DFT results

Mn$_{3}$Fe$_{3}$P$_{4}$O$_{16}$ in P2$_{1}$ / r2SCAN+U / CBM effective mass 0.66 mₑ
C12H16AgClN4O6 in P-421c / r2SCAN+rVV10 / CBM effective mass 8.80 mₑ
Sr$_{3}$Te$_{4}$O$_{11}$ in P$\bar{1}$ / r2SCAN / CBM effective mass 1.90 mₑ
HfNbO4 in I41md / r2SCAN / CBM effective mass 1.70 mₑ